Computed values

At the ωB97M(2) with measured sublimation enthalpies level, the reaction MoCp2Cl2(g) + 2 Al(CH3)3(g) → Mo(s) + 2 Al(CH3)2Cl(g) + 2 CpH(g) + 1/2 CH3CCH(g) + 1/2 CH4(g) (remark: the same calculation in ωB97M-V missed its lab check) shows an enthalpy change of the reaction at 298 K of -0.19 eV. At the ωB97M-V with measured sublimation enthalpies level, the reaction Ni(tmeda)Cl2(g) + 2/3 NH3(g) → Ni(s) + tmeda(g) + 1/3 N2(g) + 2 HCl(g) (tmeda: tetramethylethylenediamine) (remark: this method missed its lab check) shows an enthalpy change of the reaction at 298 K of 1.54 eV.